DFT results

1. Pb3ZrHfSnO9 [Cm]: DFT-PBE (remark: doubtful) electron effective mass 0.38 m_e
2. NaTiNBr [R3m]: MACE-MPA-0 (machine-learned potential) polycrystalline shear modulus in the Voigt-Reuss-Hill approximation 35.26 GPa, isotropic Young's modulus in the Voigt–Reuss–Hill (VRH) scheme 88.46 GPa, second-order elastic constant C11 134.5 GPa, second-order elastic constant C12 48.04 GPa, second-order elastic constant C13 23.87 GPa, second-order elastic constant C33 94.55 GPa
3. wurtzite AlAs (10-10) surface, 6.9 Å thick film: r2SCAN+D4 (remark: doubtful: it includes the strain energy of another functional's geometry) γ_surf 0.8 J/m^2
4. HfPdSi (010) surface [Pnma], 3.9 Å thick film: DFT-PBE average nearest-neighbor distance 2.574 angstrom, geometric slab thickness excluding atomic radii 2.621 angstrom, shortest interatomic distance 2.508 angstrom